{"compound": "Zn2BeSi3N6", "space_group": "Pna21", "method": "r2SCAN with the gap of HSE06, with independent particles", "max. principal optical refractive index extrapolated to zero photon energy": 2.09, "single-oscillator energy E0 [eV]": 10.5}
{"compound": "Ti5Si3C", "space_group": "P63/mcm", "system": "(21-32) surface", "method": "DFT-r2SCAN", "surface formation energy [J/m2]": 2.39}
{"compound": "Ag2CdSiTe4", "space_group": "I-4", "method": "DFT-r2SCAN", "ρ [g/cm3]": 5.69, "decomposition energy (negative if stable) [meV/atom]": -2, "energy of cohesion [eV per atom]": 2.80}
{"compound": "Ta3O", "space_group": "R-3c", "method": "DFT-r2SCAN", "volume [Å³/atom]": 14.7}
{"compound": "SbBr4", "space_group": "Cmmm", "method": "r2SCAN+rVV10", "ρ [g/cm3]": 4.63, "energy of cohesion [eV per atom]": 2.23, "N(EF) [per eV per atom]": 0.207}
{"compound": "MgZnO2", "space_group": "I41/amd", "method": "Boltzmann equation in r2SCAN", "off-diagonal share of the lattice thermal conductivity at 300 K from r2SCAN Boltzmann transport [%]": 4.34, "ratio of maximum to minimum directional lattice thermal conductivity at 300 K from the Boltzmann transport equation with the r2SCAN functional": 1.06, "κ_lat along the lowest-conductivity axis (T = 300 K, BTE, r²SCAN) [W/mK]": 14.20, "average phonon linewidth-to-frequency ratio at 300 K from the Boltzmann transport equation with r2SCAN [%]": 2.71, "κl,avg (300 K, phonon BTE, r2SCAN) [W/mK]": 14.72, "isotropically averaged lattice contribution to the thermal conductivity for a crystallite size of 20 nm at 300 K (DFT, r2SCAN) [W/mK]": 3.8}
{"compound": "TlCuO", "space_group": "R-3c", "method": "r2SCAN+U", "rigidity modulus [GPa]": 7, "tensile modulus [GPa]": 19}
{"compound": "(021) niobium digermanide surface", "space_group": "Cmcm", "method": "DFT-r2SCAN", "surface formation energy [J/m2]": 0.82}